DFT results

Formula & System & Functional & Remark & Result \\
\hline
amorphous In-Ga-Zn oxide (In:Ga:Zn = 1:3:6) & Zn atom (bonded to 4 O; 3.72 Å from the defect) at interstitial H (charge -1; as a hydroxyl; nearest metals Zn at 2.3 Å, Zn at 2.5 Å, Ga at 2.6 Å, Ga at 2.6 Å and Zn at 2.7 Å) & LAK on r2SCAN geometries & such values missed their lab check; a learned potential made the glass; it may ionize in a larger cell; metals trap two of the electrons, and in HSE06 such forms are almost never as stable as charge +1 & ⁶⁷Zn C_Q 18.6 MHz \\
reconstructed (101) surface of α-cristobalite SiO$_{2}$ with NH$_{2}$, with 2.5 HF per nm² adsorbed & reaction HF(g) → HF(surface, split or whole), 1.63 nm^2 surface supercell & RPBE//r2SCAN+rVV10 & not checked against measurements; the surface is metastable, as it has a lower form & coverage-averaged reaction energy, 0 → this coverage -1.04 eV; mean ΔE$_{rxn}$ from 1.2 nm⁻² up to this coverage -1.05 eV \\
CH$_{3}$CH$_{2}$OH* dissociation into CH$_{2}$CH$_{2}$OH* + H* on the Rh(111) surface at an acac coverage of 1.9 nm⁻² & 1.57 nm² cell, acac: acetylacetonate & optB88-vdW//rev-vdW-DF2 & not checked against measurements & ΔE of reaction with adsorbates at infinite separation 0.07 eV \\
Pca2₁ ZrO$_{2}$ with 3.12% Zn on cation sites, compensated by vacancies on 1.56% of O sites & (001) film, equibiaxial strain 0%, one SQS realization (Zr$_{31}$ZnO$_{63}$), lowest unconstrained path found for polarization switching in 32 f.u. & HSE06 on r2SCAN+rVV10 geometries & - & theoretical energy gap (at the transition state) 5.47 eV \\
elementary step *SiClI$_{3}$ → *SiI$_{3}$ + *Cl on tetragonal-phase MoSi$_{2}$(110) with mixed Mo/Si termination & - & harmonic transition-state theory on RPBE//rev-vdW-DF2 & - & log10 of the rate constant of the forward reaction in s⁻¹ at 200 °C 7.5; log10 of the rate constant of the forward reaction in s⁻¹ at 300 °C 8.4; log10 of the rate constant of the forward reaction in s⁻¹ at 400 °C 9.0; log₁₀(k_−1/s⁻¹), reverse step, per site with θ = 1 for each reacting adsorbate, T = 300 °C 2.9; log10 of the reactive sticking coefficient at 300 °C 0.0 \\
amorphous ternary oxide containing gallium and zinc in a mole ratio of 1 to 5 & O atom (neighbours Ga at 1.80 Å (which has 4 O), Zn at 1.89 Å (4 O), Zn at 1.90 Å (4 O)), sample 3, generated by quenching, no defect introduced, smeared by 1 eV, energy axis anchored to the peak position measured for ZnO & LAK with a full core hole on r2SCAN geometries & not checked against measurements; a learned potential made the glass & O K-edge absorption intensity at the top of peak 1 of 2 (as a cross section) 1.19 Mb; σ$_{peak}$ (O K-edge, 2nd of 2 peaks) 0.44 Mb \\
a free-standing (101) film of 8 cation layers cut from non-polar orthorhombic (Pbcn) HfO2 & indexed on a 4.9 × 5.7 × 5.2 Å cell, with 2 H2O taken up on each face per 41 Å² cell & r2SCAN+rVV10 & not checked against measurements & mean bond length of surface oxygen with 3 cation neighbours 2.14 Å; ⟨q$_{Bader}$⟩ of surface O_3c -1.32 e; mean OH–cation bond distance for surface OH with 1 cation neighbour 1.98 Å; mean Bader charge of surface μ_1-OH -0.66 e; mean metal–ligand bond length of surface OH species attached to 2 metal centres 2.18 Å; mean net Bader charge of OH bridging 2 cations at the surface -0.70 e \\
an antiparallel bilayer of CdI2-type ZnBr2 on PtSe2 in AbC AcB stacking & sites lettered from the bottom, anions in capitals, strained to a common lattice & LDA & not checked against measurements & valence-band maximum (VBM) vs. vacuum above the slab -5.597 eV; conduction band minimum relative to the top vacuum level -4.213 eV \\
α-GaN & S-Fe pair (SN–FeGa), charge +1, spin 5/2, about C3v symmetry, nucleus: Fe with 3 N at 1.93 Å and 1 S at 2.29 Å, part of the defect and with the most spin & HSE & - & N↑ − N↓ in the atom's Voronoi cell 4.073 electrons; PAW-sphere s spin population of the atom 0.029 electrons; p-orbital spin population in the atom's PAW sphere 0.083 electrons; integrated d spin density inside the atomic PAW sphere 3.871 electrons \\
Ge(111):H (1 H per top Ge) & etch step (*Ge)SiH2F + HCl(g) → *GeH + SiH2ClF(g) (HCl breaking the last Si-Ge back bond), supercell cross-section 1.25 nm² & r2SCAN+rVV10 & not checked against measurements & E$_{ads}$ of the reactant (negative if bound) -0.22 eV; E$_{rxn}$ (non-interacting products minus non-interacting reactants) -0.69 eV; energy of reaction from infinitely separated reactants to surface-bound products prior to desorption -0.88 eV; desorption energy of the gas-phase product 0.19 eV \\
elementary step Al(CH$_{3}$CH(CH$_{2}$)CH$_{3}$)Cl* → CH$_{3}$CH(CH$_{2}$)CH$_{3}$* + AlCl* over RuAl(110) (Al/Ru-terminated) & - & harmonic transition-state theory on rev-vdW-DF2 & this method missed its lab check on barriers & log10 of the rate constant of the forward reaction in s⁻¹ at 200 °C 9.6; log10 of the rate constant of the forward reaction in s⁻¹ at 300 °C 10.1; log10 of the rate constant of the forward reaction in s⁻¹ at 400 °C 10.4; log₁₀(k_−1/s⁻¹), reverse step, per site with θ = 1 for each reacting adsorbate, T = 300 °C 8.5 \\
I adsorbed on clean Si(111)-2×2 (adatom and rest-atom structure), 7.8 atoms/nm² & removal of one surface atom as SiI2(g), 1.53 nm^2 surface supercell & HSE06//r2SCAN+rVV10 & not checked against measurements; a rebuilt layer, which a real surface needn't reach; an upper bound & removal energy of the most easily removed site found, with surface species providing any ligands 1.57 eV \\